We ran r2SCAN+rVV10 on I4/m XeIF7(110) on I-4 Cu2ZnSnS4(001), fit 2 and found that its ideal work of separation is 0.855 J/m2, its minimum distance across the interface d$_{min}$ is 1.98 Å and its interface dipole is 4.68 eV. When bct In(110) deposited on rhombohedral PdCoO$_{2}$(0001), fit 2 is calculated with r2SCAN+rVV10, the ideal work of separation is 3.68 J/m2, the minimum distance across the interface d$_{min}$ is 2.57 Å and the interfacial contact potential is -0.336 eV. When I41/amd Sn(100) on Pm-3m LaPd3(110) is calculated with r2SCAN+rVV10, the ideal work of separation is 2.56 J/m2, the minimum distance across the interface d$_{min}$ is 2.64 Å and the interfacial contact potential is -0.119 eV. We ran r2SCAN+rVV10 on Zr(0001) on top of rock salt-type KCl(001) (remark: this method failed a lab check: a work of adhesion's change between two substrates) and found that its ideal work of separation is 0.480 J/m2, its interfacial work of adhesion (bounded above by 2γ of the metal) is 0.479 J/m2 and its equilibrium wetting angle θ$_{eq}$ is 139 deg. When α-CaF$_{2}$(111) deposited on zircon-type ZrSiO$_{4}$(100) is calculated with r2SCAN+rVV10, the ideal work of separation is 1.21 J/m2, the minimum distance across the interface d$_{min}$ is 2.03 Å and the interface dipole is -0.800 eV. When B3 BeTe(110) deposited on anti-K2NiF4-type Ca$_{4}$Bi$_{2}$O(001) is calculated with r2SCAN+rVV10, the ideal work of separation is 0.254 J/m2, the minimum distance across the interface d$_{min}$ is 3.39 Å and the interface dipole is -0.174 eV. We ran r2SCAN+rVV10 on Pnnm PtGe2(101) on Fm-3m Cu(100), fit 4 and found that its ideal work of separation is 2.50 J/m2, its minimum distance across the interface d$_{min}$ is 2.32 Å and its interfacial contact potential is 0.0168 eV. We ran r2SCAN+rVV10 on cubic GaSb(110) deposited on tetragonal Ga$_{2}$AsP(112) [zincblende (110)] and found that its ideal work of separation is 0.746 J/m2, its minimum distance across the interface d$_{min}$ is 2.41 Å and its interface dipole is -0.272 eV. We ran r2SCAN+rVV10 on tetragonal LaOCl(001) deposited on cubic SrTiO$_{3}$(100) and found that its ideal work of separation is 0.583 J/m2, its minimum distance across the interface d$_{min}$ is 2.69 Å and its interface dipole is -0.675 eV. When cubic RuSi(100) deposited on wolframite-type ZnWO$_{4}$(010) is calculated with r2SCAN+rVV10, the ideal work of separation is 1.13 J/m2, the minimum distance across the interface d$_{min}$ is 1.81 Å and the interface dipole is 0.401 eV. We ran r2SCAN+rVV10 on cubic HgF$_{2}$(111) deposited on cubic GaAs(111)A, fit 3 and found that its ideal work of separation is 2.24 J/m2, its minimum distance across the interface d$_{min}$ is 1.80 Å and its interface dipole is 1.35 eV. When Pm-3m TmTl(100) on I4mm Pb2ZrTiO6(110) [perovskite (100)] is calculated with r2SCAN+rVV10 (remark: this method failed a lab check: work of separation), the ideal work of separation is 4.42 J/m2. We ran r2SCAN+rVV10 on hexagonal MoSe$_{2}$(0001) deposited on trigonal SrMg$_{2}$Sb$_{2}$(10$\bar{1}$1) and found that its ideal work of separation is 0.365 J/m2, its minimum distance across the interface d$_{min}$ is 2.82 Å and its interface dipole is 0.369 eV. When Cmcm LaRh(010) on Pm-3m ZrRh3(100) is calculated with r2SCAN+rVV10, the ideal work of separation is 3.26 J/m2, the minimum distance across the interface d$_{min}$ is 2.90 Å and the interfacial contact potential is -2.05 eV. When rock-salt NbN(100) deposited on orthorhombic Zn$_{2}$SnO$_{4}$(001) [spinel (100)] is calculated with r2SCAN+rVV10 (remark: this method failed a lab check: work of separation), the ideal work of separation is 2.53 J/m2. When I41/amd YSi2(001) on P63/mmc Co(10-10) is calculated with r2SCAN+rVV10, the ideal work of separation is 3.47 J/m2, the minimum distance across the interface d$_{min}$ is 2.23 Å and the interfacial contact potential is -0.230 eV. We ran r2SCAN+rVV10 on P4bm Ba2TiSi2O8(100) on Pnma Cs2S(001) and found that its ideal work of separation is 0.802 J/m2, its minimum distance across the interface d$_{min}$ is 2.98 Å and its interface dipole is 0.348 eV. When orthorhombic Cu$_{2}$SnTe$_{3}$(010) deposited on fcc Cu(110), fit 2 is calculated with r2SCAN+rVV10, the ideal work of separation is 1.74 J/m2, the minimum distance across the interface d$_{min}$ is 2.46 Å and the interfacial contact potential is 0.0452 eV. We ran r2SCAN+rVV10 on F-43m ZnSe(110) on I41/a SrMoO4(001), fit 2 and found that its ideal work of separation is 0.465 J/m2, its minimum distance across the interface d$_{min}$ is 2.12 Å and its interface dipole is 0.798 eV. We ran r2SCAN+rVV10 on cubic YPd$_{3}$(100) deposited on tetragonal Pb$_{2}$ZrTiO$_{6}$(110) [perovskite (100)] (remark: this method failed a lab check: work of separation) and found that its ideal work of separation is 2.37 J/m2. We ran r2SCAN+rVV10 on cubic MgRh$_{2}$O$_{4}$(110) deposited on tetragonal GeO$_{2}$(110), fit 2 and found that its ideal work of separation is 2.13 J/m2, its minimum distance across the interface d$_{min}$ is 1.85 Å and its interface dipole is -1.89 eV. When tetragonal AlGaAs$_{2}$(112) [zincblende (110)] deposited on cubic CdTe(110) is calculated with r2SCAN+rVV10, the ideal work of separation is 0.435 J/m2, the minimum distance across the interface d$_{min}$ is 2.54 Å and the interface dipole is 0.208 eV. When F-43m NbFeSb(110) on Pm-3m Ca3BiN(110) is calculated with r2SCAN+rVV10, the ideal work of separation is 1.42 J/m2, the minimum distance across the interface d$_{min}$ is 1.91 Å and the interface dipole is 2.50 eV. We ran r2SCAN+rVV10 on tetragonal Ta$_{2}$Ni(101) deposited on tetragonal InGaAs$_{2}$(100) [zincblende (110)] (remark: this method failed a lab check: work of separation) and found that its ideal work of separation is 3.04 J/m2.